DFT results

## SiO2 on the polar faces of 4H-SiC, C atom (bonded to 1 C at 1.47 Å and 3 Si at 1.83 to 1.92 Å; bonded to the added C; 3.4 Å into the 4H-SiC from the interface at the C face (000-1) of 4H-SiC) at interstitial C (charge -1; spin moment 1 μB; 2.2 Å into the 4H-SiC from the interface at the C face (000-1) of 4H-SiC) in a stack
HSE06 ΔSCF results
remark: atoms' shifts narrowly missed their lab check; one small model of the interface; the mean of any spin-split line
C 1s XPS peak shift toward higher binding energy relative to the mean line inside defect-free 4H-SiC: -0.43 eV

## Si2H6* dissociation to 2 SiH3* on Mo(110) pre-covered with 5.3 Cl atoms/nm², supercell area of 1.12 nm²
r²SCAN+rVV10//rev-vdW-DF2 results
remark: not checked against measurements; an adsorbate has partly split; it may split as it lands; the layer rearranges into a higher form than its reference, and a lower one may exist
energy change of the surface reaction, each species adsorbed on its own: -0.76 eV

## Ge(110) covered with hydrogen except at the reacting site, band of the twist of SiH2 bonded to Ge and Si (mixed with the rock of SiH3 bonded to Si; one mode per cell) at the reacting site after the step Si2H6(g) → Si2H5* + H* (at two bonded surface atoms (bare Ge and bare Ge)), 1.4 nm² surface cell
rev-vdW-DF2 results
remark: not checked against measurements; the product may have lower forms
integrated IR absorption intensity per cell, polarised along the surface normal: 1.1 km/mol

## a-InGaZnO (In:Ga:Zn = 2:3:1), O atom (neighbours Ga at 1.82 Å (which has 4 O), In at 2.10 Å (6 O), In at 2.17 Å (3 O); 2.78 Å from the defect) at an O vacancy holding one H (charge 0; as H on metal; the missing O was bonded to 2 Ga and 1 Zn; nearest metals Zn at 2.1 Å, In at 2.1 Å, In at 2.5 Å, Ga at 3.2 Å and Ga at 3.6 Å)
LAK on r²SCAN geometries results
remark: not checked against measurements; a learned potential made the glass; this form is never the stable one in HSE06
A_iso(¹⁷O): -66.8 MHz
¹⁷O hyperfine principal value (smallest in magnitude): -57.0 MHz
intermediate-magnitude principal value of the ¹⁷O hyperfine tensor: -57.2 MHz
principal ¹⁷O HFCC (largest in magnitude): -86.2 MHz

## gas-phase ion-pair formation e⁻ + Li(MeCp) → Li⁺ + MeCp⁻ + e⁻
B2GP-PLYP-D3(BJ)//ωB97X-D3(BJ) results
remark: not checked against measurements
thermochemical threshold Eth(0 K): 7.30 eV

## Al0.25Ga0.75N capped with Si3N4 on its polar surfaces, Si dangling bond (backed by three N) (charge -1; 1.0 Å into the amorphous Si3N4 from the interface at the N face (000-1) of Al0.25Ga0.75N; nearest its centre are Si at 0.0 Å, N at 1.9 Å and N at 1.9 Å) in a stack
PBEsol on HSE06 geometries results
remark: atoms' shifts narrowly missed their lab check; one small model of the interface
initial-state contribution to the defect-induced N 1s binding-energy shift ΔEB of an individual atom 3.5 Å from the defect center (algebraically lower of 2 distinct shifts at that distance): -0.41 eV
defect-induced N 1s core-level binding energy shift (initial-state approximation, single atom at 3.5 Å from the defect centre, higher-valued of 2 groups there): -0.33 eV
change in initial-state Si 2p binding energy caused by the defect at one atom 3.5 Å from its centre: -0.29 eV

## clean Ru(0001) compared with amorphous SiO2 with an OH density of 4.1 nm⁻², initial uptake of tricarbonyl(trimethylenemethane)ruthenium after the inhibitor acetylacetone (enol) (100 Pa; a layer with a one-molecule gap in each cell wherever it stays), gas-phase precursor at a pressure of 10 Pa
transition-state theory on optB88-vdW//r²SCAN+rVV10 (no better than guessing on published processes) results
remark: r2SCAN+rVV10 missed its lab check on sticking probabilities; first steps on ideal surfaces, not a film's selectivity; one patch of a glass that a learned potential made; the limits are for a further step that takes 1 s or no time; the reference surface relaxed to a lower form; the slab has a lower form; this approach missed its lab check on selectivity; uptake on Ru(0001) is rough
lower bound on the orders of magnitude by which uptake is faster on Ru(0001) than on SiO2 at 250 °C: 4.2
lower bound on the orders of magnitude by which uptake is faster on Ru(0001) than on SiO2 at 350 °C: 3.8
upper bound on log10 of the uptake-rate ratio, Ru(0001) to SiO2, at 250 °C: 6.4
upper bound on log10 of the uptake-rate ratio, Ru(0001) to SiO2, at 350 °C: 7.7

## gas-phase reaction AuMe(OH2) → AuMe + H2O
r²SCAN-D4//PBE0-D3(BJ) results
remark: this method missed its lab check
BDE at 298 K: 71.4 kJ mol⁻¹

## corundum (Al2O3), point defect Ta_Al, defect charge +2, conc. 1E20 cm-3, w/o free-carrier scattering, directional avg.
r²SCAN + T-matrix and Boltzmann transport results
remark: this method missed its lab check on dopants that give free carriers; the defect's scattering is probably a little low; may not be converged in the phonon mesh
200 K lattice thermal conductivity: 38.0 W/(m K)
400 K lattice thermal conductivity: 19.6 W/(m K)
600 K lattice thermal conductivity: 13.8 W/(m K)

## tetragonal YC2 (space group I4/mmm, no. 139), after r2SCAN structural relaxation
HSE06 + Boltzmann transport with a constant mean free path results
remark: not checked against measurements
transverse ordinary magnetoresistance Δρ/ρ0 (three-axis mean, B × mean free path = 100 T·nm): 0.90 %
transverse ordinary magnetoresistance Δρ/ρ0 (three-axis mean, B × mean free path = 1000 T·nm): 15 %
three-axis-averaged longitudinal orbital magnetoresistance at Bλ = 100 T·nm: 0.16 %
three-axis-averaged longitudinal orbital magnetoresistance at Bλ = 1000 T·nm: 3.5 %

## diamond cubic Si, (Vac_Si–B_Si) defect complex, most stable geometry for each charge state
DFT-HSE06 results
minimum principal component of the elastic dipole tensor for q = 0 (positive = expansive): -26.3 eV
intermediate eigenvalue of the elastic dipole tensor in charge state 0 (positive for lattice expansion): -10.2 eV
largest eigenvalue of the defect force-dipole tensor at charge 0 (positive when the defect expands the lattice): -5.1 eV

## polar Pca2₁ phase of HfO2 doped with N on 6.25% of anion sites and compensated by vacancies on 3.12% of O sites, unclamped Hf32O58N4 supercell, homogeneous polarization inversion via centrosymmetric Pbcm, O shifting across the cation planes
r²SCAN+rVV10 results
transition-state volume per cation: 32.83 Å^3
calculated band gap Eg (at the transition state): 3.4 eV

## 3C-SiC (space group F-43m) doped with 1.8×10²¹ cm⁻³ Te occupying 3.7% of the C sites, periodically doped with neutral impurities, r2SCAN cell parameters from before doping, excluding SOC
HSE06 on r²SCAN geometries results
remark: this method missed its lab check
calculated shift in bandgap energy from the undoped to the doped crystal (host-like band edges): -0.661 eV

## HfF4 (100), reaction HfCl4* → Hf vacancy + HfCl4(g) at a top Hf atom (originally bonded to 6 F), 1.52 nm² supercell
RPBE//r²SCAN+rVV10 results
remark: not checked against measurements; a state may be metastable
desorption energy (E_des) of the etch product: -0.99 eV

## amorphous In-Ga-Zn oxide (In:Ga:Zn = 2:2:1), Ga atom (bonded to 4 O; 2.44 Å from the defect) at interstitial H (charge -1; as a hydroxyl; nearest metals Ga at 2.4 Å, Zn at 2.4 Å, Ga at 2.6 Å, In at 2.8 Å and Zn at 2.9 Å)
LAK on r²SCAN geometries results
remark: such values missed their lab check; a learned potential made the glass; it may ionize in a larger cell; metals trap two of the electrons, and in HSE06 such forms are almost never as stable as charge +1
⁷¹Ga C_Q: -11.3 MHz

## atomic F adsorbed on a free sheet of graphene, 0.77 adsorbates per nm²
r²SCAN+rVV10 results
E_def,surf: 0.86 eV
ΔE_int of the deformed adsorbate and slab: -2.38 eV
Ec^nl contribution to E_ads: -0.07 eV
change in zero-point energy upon adsorption: 0.06 eV
highest harmonic ν̃ of the adsorbate: 425 1/cm